{"compound": "Sc4Pd2HgIn", "space_group": "C2/m", "method": "r²SCAN", "average volume per atom [Å³ per atom]": 20}
{"compound": "RhPt4", "space_group": "I4/m", "method": "r²SCAN", "a-axis length [Å]": 6.199, "unit-cell parameter c [Å]": 3.910, "mass density [g cm⁻³]": 19.52, "nearest-neighbor distance averaged over all atoms [Å]": 2.760, "mean interatomic distance between rhodium and its 12 nearest neighbouring atoms [Å]": 2.766}